DFT results

At the hybrid DFT (HSE06) level, the complex formed by Ga incorporated on the Al sublattice and Hf incorporated on the Al sublattice (Ga$_{\mathrm{Al}}$–Hf$_{\mathrm{Al}}$) in 2H-AlN (charge 0, spin 1/2, about C1 symmetry, nucleus: Al with 4 N at 1.87 to 1.89 Å, 3.27 Å from the atom with the most spin) shows a ²⁷Al quadrupolar coupling constant of 1.34 MHz, an EFG asymmetry parameter η of 0.28, a net spin within the atom's Voronoi cell of 0.009 electrons, an atomic s spin population ρ$_s$ (PAW sphere) of 0.004 electrons, a spin-up minus spin-down p occupation in the atom's PAW sphere of 0.003 electrons and an integrated d spin density inside the atomic PAW sphere of 0.001 electrons.
According to DD-PBE0 on HSE06 geometries, the complex formed by Cl incorporated on the O sublattice and Ga incorporated on the Al sublattice (Cl$_{\mathrm{O}}$–Ga$_{\mathrm{Al}}$) in corundum (Al$_2$O$_3$) (charge +2, spin 1/2, about C1 symmetry, nucleus: Al with 5 O at 1.77 to 2.04 Å and 1 Cl at 2.27 Å, 2.01 Å from the atom with the most spin) has a ²⁷Al quadrupolar coupling constant of 7.39 MHz and a net spin within the atom's Voronoi cell of -0.005 electrons.